Calculated properties

BiInSe2Te, sheet | DFT-HSE06 | ionisation energy 6.15 eV
As4Se3S3, two-dimensional (2D) nanosheet, +4% uniaxial strain along a shortest lattice vector | DFT-PBEsol (remark: doubtful) | ionisation energy 5.47 eV
HfTiS2Se2, sheet, +1% uniaxial strain along a shortest lattice vector | DFT-PBE (remark: doubtful) | ionisation energy 5.69 eV
Mo2WS6, two-dimensional (2D) nanosheet | HSE06@PBE | ionisation energy 6.02 eV
MoSSe, sheet | DFT-HSE06 (remark: doubtful) | ionisation energy 5.69 eV
GaInS2, two-dimensional (2D) nanosheet | DFT-PBE | ionisation energy 6.32 eV
PbSeO3, two-dimensional (2D) nanosheet | DFT (LDA) | ionisation energy 6.24 eV
GeSe2, two-dimensional (2D) nanosheet | DFT-r2SCAN | ionisation energy 5.92 eV
HgZnBr4, two-dimensional (2D) nanosheet | PBE+D4 | ionisation energy 6.78 eV
MoWTe4, two-dimensional (2D) nanosheet, +1.2% biaxial strain in its plane | DFT-PBEsol | ionisation energy 4.90 eV
ZrHfS4, two-dimensional (2D) nanosheet, +2% biaxial strain in its plane | HSE06@PBE | ionisation energy 7.00 eV
GeSb2Se2Te2, sheet | HSE06@PBE (remark: doubtful: the step to a band edge, which was taken from another method's bands, may not hold here) | ionisation energy 5.20 eV
PbCl2, two-dimensional (2D) nanosheet, +0.5% uniaxial strain along a shortest lattice vector | DFT-HSE06 | ionisation energy 7.92 eV
Bi2S3, two-dimensional (2D) nanosheet, +3.6% biaxial strain in its plane | DFT-PBEsol | ionisation energy 6.50 eV
BiScSb2Se2Te4, two-dimensional (2D) nanosheet | DFT-PBE (remark: doubtful) | ionisation energy 5.42 eV
InGaSe2, sheet | r2SCAN+SOC (remark: doubtful) | ionisation energy 6.00 eV
Mo2S2SeTe, sheet | RPBE (remark: doubtful) | ionisation energy 4.67 eV
GeSb2SeTe3, two-dimensional (2D) nanosheet, +1.2% uniaxial strain in its plane, at right angles to a shortest lattice vector | DFT-PBE (remark: doubtful) | ionisation energy 5.80 eV
BiSbTe3, sheet | PBEsol+D3 (remark: doubtful) | ionisation energy 5.08 eV
HfSe2, sheet, +1.6% biaxial strain in its plane | DFT-PBE | ionisation energy 5.91 eV
WSSe, sheet, +0.75% biaxial strain in its plane | MS2 (remark: doubtful) | ionisation energy 5.95 eV
SnS2, sheet | DFT-HSE06 | ionisation energy 6.84 eV
Ge4NF4Cl, two-dimensional (2D) nanosheet | DFT (LDA) (remark: doubtful) | ionisation energy 5.49 eV
ScSbSeTe2, two-dimensional (2D) nanosheet, -0.5% uniaxial strain along a shortest lattice vector | RPBE (remark: doubtful) | ionisation energy 5.65 eV
Bi2Te3, two-dimensional (2D) nanosheet | SCAN | ionisation energy 5.54 eV
WMoS4, two-dimensional (2D) nanosheet | DFT (LDA) | ionisation energy 6.05 eV
SrPbPBr, sheet, on the lattice of SrPbPI | PBE0@PBE (remark: doubtful) | ionisation energy 6.74 eV
BiSb5Te9, two-dimensional (2D) nanosheet, +2% uniaxial strain in its plane, at right angles to a shortest lattice vector, other dimensions held | DFT-PBE | ionisation energy 5.13 eV
SbBiSe2Te, two-dimensional (2D) nanosheet | DFT-PBE (remark: doubtful) | ionisation energy 5.02 eV
PtSnSe4, two-dimensional (2D) nanosheet, +2% biaxial strain in its plane | HSE06@PBE | ionisation energy 6.07 eV
SnZrSe4, two-dimensional (2D) nanosheet | DFT-HSE06 | ionisation energy 6.41 eV
BiTeI, two-dimensional (2D) nanosheet, +1.5% biaxial strain in its plane | DFT-PBE (remark: doubtful) | ionisation energy 5.75 eV